the formation of cyclo[C(C)CHCHCHCH]* and CH* from cyclo[C(CCH)CHCHCHCH]* on the Mo(110) facet was studied in rev-vdW-DF2 (remark: not checked against measurements), where its ΔE_rxn (species adsorbed separately) equals -0.03 eV. Within DFT (r2SCAN), atomic Al adsorbed on the Al-terminated (112) surface of Al3Hf (Strukturbericht D0_22) (surface atoms displaced to the lowest-energy structure found in the as-cut cell) (remark: not checked against measurements; uses lower magnetic states in which it wasn't relaxed) is found to have an E_f,eff (300 °C, stoichiometric bulk reference) of 0.54 eV. a shorted capacitor of tetragonal (P4mm) PbZr0.5Ti0.5O3 (001) between Ag(001) electrodes (17 cation planes thick, ending in (Zr,Ti)O2, ordered alloy, fcc Ag strained to fit the film, abrupt single-domain model, at the interface that the polarization points toward) was studied in r2SCAN+rVV10 (remark: not checked against measurements), where its areal number density of film Zr to electrode Ag contacts equals 12.6 per nm², its d_min(Zr_film–Ag_electrode) equals 3.14 Å, its mean interfacial bond length between film Zr and electrode Ag equals 3.14 Å, its areal number density of film Ti to electrode Ag contacts equals 12.6 per nm², its d_min(Ti_film–Ag_electrode) equals 3.14 Å and its mean interfacial bond length between film Ti and electrode Ag equals 3.14 Å. a free-standing (011) film of 8 cation layers cut from polar orthorhombic (Pca21) HfO2 (polar axis c, at +1.5% biaxial strain, with 1 × (OH⁻ added on the positive face and H⁺ added on the negative face) per 38 Å² cell) was studied in one-shot HSE06 on r2SCAN+rVV10 orbitals and geometries (remark: this method missed its lab check; sensitive to the arrangement of H; the k-mesh can miss a band edge), where its E_vac − E_VBM(bulk) at the positive polar surface equals 8.30 eV and its bulk-referenced ionization potential of the negatively polarized surface equals 6.73 eV.